DFT results

- bcc Mo Σ3 (112)[1-10] symmetric tilt grain boundary containing B solute, optimal segregation site, A = 0.73 nm² per solute atom: DFT (r2SCAN) nearest Mo neighbour distance from the B solute 2.08 Å, Bader charge of the B solute -1.12 e, boron solute atomic volume from Voronoi analysis 9.7 Å³
- interfacial B in the Mo(110)/Ti-TiN(111) coincidence interface (Ti-terminated TiN), solute at its lowest-energy site, one per 0.98 nm², with TiN strained 0.2% and -2.7% to fit a 14:13 surface-cell match at 0.8° rotation: DFT (r2SCAN) (remark: an idealized interface, with no sites tried inside the TiN) nearest Mo neighbour distance from the B solute 2.04 Å, nearest Ti neighbour distance from the B solute 2.11 Å, Bader charge of the B solute -1.46 e, Hirshfeld magnetic moment of the B solute 0.00 Bohr magnetons, boron solute atomic volume from Voronoi analysis 10.2 Å³